First-principles data

| Formula | System | Method | Remark | P_min (q = -1, E_F at VBM), lowest principal value of the elastic dipole tensor P_ij (P > 0 for expansion) [eV] | Intermediate principal value of the elastic dipole tensor (positive = expansive) for charge state -1, Fermi level at the VBM [eV] | Maximum principal elastic dipole, charge -1, E_F − E_VBM = 0 (positive for expansion) [eV] |
|---|---|---|---|---|---|---|
| monoclinic HfO₂ | Ir substitutional on Hf, most favourable atomic arrangement for each defect charge | HSE06 | not checked against measurements | -7.0 | 0.1 | 6.3 |